Formula  Symmetry  Functional  Result  measured
RaPrCuS₃  Cmcm, no. 63  r²SCAN+rVV10  density 5.77 g/cm³; energy above competing phases -53 meV/atom  -
Pb₅As₂  R-3m, no. 166  optB86b-vdW  density 9.84 g/cm³; states at Fermi level 0.443 per eV per atom  -
AgP2  P21/c  r²SCAN+rVV10  density 5.04 g/cm³; energy above competing phases -4 meV/atom; cohesive energy 3.46 eV/atom  density = 5.01 g/cm³
WO₂ (tungsten dioxide)  C2/c, no. 15  r²SCAN+U  density 9.11 g/cm³  WO2 (monoclinic, P21/c): density = 10.82 g/cm³ (X-ray density)
K₇CaSc(CN₂)₆  R3m, no. 160  r²SCAN  density 2.28 g/cm³; energy above competing phases -3 meV/atom; cohesive energy 5.01 eV/atom  -
PdAuH  R3m  r²SCAN  density 13.91 g/cm³; cohesive energy 3.34 eV/atom; states at Fermi level 0.24 per eV per atom  -
rock-salt magnesium telluride  -  r²SCAN+rVV10  density 4.84 g/cm³; energy above competing phases 42 meV/atom; cohesive energy 3.13 eV/atom  MgTe (phase not stated): density = 3.86 g/cm³, cohesive energy = 2.86 eV per atom (heats of formation)
LaO(O₃)  Pmn2₁, no. 31  r²SCAN+rVV10  density 4.82 g/cm³; energy above competing phases 175 meV/atom; cohesive energy 4.90 eV/atom  -
Ti3Be4C5  R-3m  r²SCAN  density 3.91 g/cm³; energy above competing phases 11 meV/atom; cohesive energy 6.22 eV/atom; states at Fermi level 0.09 per eV per atom  -
VO(OH) (vanadium oxyhydroxide)  Cmc2₁, no. 36  r²SCAN+rVV10  density 3.84 g/cm³; energy above competing phases 33 meV/atom; cohesive energy 5.32 eV/atom  VO(OH) (montroseite, Pnma): density = 4 g/cm³
WC-type HfS  P-6m2  r²SCAN  density 10.22 g/cm³; energy above competing phases -153 meV/atom; cohesive energy 6.39 eV/atom; states at Fermi level 0.06 per eV per atom  -
RbCu3O2  P-3m1  r²SCAN+U  density 4.42 g/cm³; energy above competing phases 0 meV/atom  -
Cd₂ZnBr₆  P-31m, no. 162  r²SCAN  density 4.85 g/cm³; energy above competing phases 28 meV/atom; cohesive energy 2.32 eV/atom  -
Hg₂ZnIn₆P₇S₂  Imm2, no. 44  r²SCAN+rVV10  density 5.36 g/cm³; energy above competing phases 91 meV/atom; cohesive energy 3.08 eV/atom; states at Fermi level 0.34 per eV per atom  -
Ca₄Ta₃NbN₈  P6₃/mmc, no. 194  r²SCAN  density 7.86 g/cm³; energy above competing phases 82 meV/atom; cohesive energy 6.17 eV/atom; states at Fermi level 0.29 per eV per atom  -
Mn₂BiTe  P-6m2, no. 187  r²SCAN  density 7.55 g/cm³; energy above competing phases 99 meV/atom; cohesive energy 2.98 eV/atom; states at Fermi level 0.26 per eV per atom  -
CuAu2TaTe4  P-42c  r²SCAN  density 8.12 g/cm³; energy above competing phases -4 meV/atom; cohesive energy 3.76 eV/atom  -
Au₂SbAsTe₂  Cc, no. 9  r²SCAN+rVV10  density 9.00 g/cm³; energy above competing phases 6 meV/atom; cohesive energy 3.16 eV/atom  -
MgNiO₃  R-3, no. 148  r²SCAN  density 4.69 g/cm³; energy above competing phases 16 meV/atom; cohesive energy 4.72 eV/atom  -
YCo₂B₂  Fddd, no. 70  r²SCAN  density 6.38 g/cm³; energy above competing phases 52 meV/atom; cohesive energy 5.65 eV/atom; states at Fermi level 0.41 per eV per atom  -
B2 WMo  Pm-3m  r²SCAN  density 14.74 g/cm³; energy above competing phases -6 meV/atom; cohesive energy 6.81 eV/atom; states at Fermi level 0.45 per eV per atom  -
Dy6MgSc2HfS14  P2/m  r²SCAN+rVV10  density 5.69 g/cm³; energy above competing phases 20 meV/atom; states at Fermi level 0.08 per eV per atom  -
PdAs  P63/mmc  r²SCAN  density 8.64 g/cm³; energy above competing phases 65 meV/atom; cohesive energy 3.77 eV/atom; states at Fermi level 0.43 per eV per atom  -
CsTiBO₄  F-43m, no. 216  r²SCAN  density 3.86 g/cm³; energy above competing phases 42 meV/atom; cohesive energy 6.08 eV/atom  -